PbZn5S4Te2 (Cm); HSE06; calculated VBM–CBM gap: 2.17 eV
Cl6 In1 Se1 Tl1 (I-4), -1.6% axial strain in the [001] direction; evGW@r2SCAN; calculated VBM–CBM gap: 4.11 eV
Al5As2Sb3 (R3m); GW (G0W0@HSE06); calculated VBM–CBM gap: 1.68 eV
Al1 Cu1 Ga1 O4 (Imma); HSE06 (remark: doubtful); calculated VBM–CBM gap: 2.53 eV; vs observed: Al1 Cu1 Ga1 O4 (phase not stated): band gap 1.87 eV
POBr (P4/nmm); HSE06+D3(BJ); calculated VBM–CBM gap: 1.41 eV
Se6 Sn1 Ti1 Zr1 (R3); HSE06; calculated VBM–CBM gap: 0.54 eV
Ga1 In1 S3 Te1 Zn1 (P1); evGW@r2SCAN; calculated VBM–CBM gap: 2.80 eV
cubic SrF2; B3LYP; calculated VBM–CBM gap: 9.23 eV
Au1 Ta1 Zn4 (P6/mmm); HSE06; calculated VBM–CBM gap: 0.00 eV
O6 Pb1 Ta2 (P4/mmm), uniaxial strain ∥ [001]: +2.25%, transverse dimensions constant; GGA-PBEsol; calculated VBM–CBM gap: 2.04 eV
Au1 Ir4 Lu1 (F-43m), at the lattice parameters of LuNi4Au; r²SCAN; calculated VBM–CBM gap: 0.00 eV
Ni1 V1 (Pm-3m), at the lattice parameters of MoV; optB88-vdW+SOC; calculated VBM–CBM gap: 0.00 eV